Calculated properties

## SrAg12 in I4/mmm
r²SCAN results
elastic stiffness constant C11: 135 GPa
elastic stiffness constant C12: 47.4 GPa
elastic stiffness constant C13: 65.3 GPa
elastic stiffness constant C33: 120 GPa
elastic stiffness constant C44: 19.8 GPa
elastic stiffness constant C66: 13.3 GPa

## Zn3(PO4)2 in P21/c
r²SCAN results
elastic stiffness constant C44: 33.8 GPa
elastic stiffness constant C55: 37.5 GPa
elastic stiffness constant C66: 52.3 GPa
elastic stiffness constant C15: -3.8 GPa
elastic stiffness constant C25: -5.7 GPa
elastic stiffness constant C35: -13.5 GPa

## WPt₃ in #59
r²SCAN results
elastic stiffness constant C44: 130 GPa
elastic stiffness constant C55: 91.6 GPa
elastic stiffness constant C66: 69.8 GPa

## Ba₂Pd₅Ga₄ in #69
r²SCAN results
elastic stiffness constant C44: 34.5 GPa
elastic stiffness constant C55: 48.3 GPa
elastic stiffness constant C66: 21.3 GPa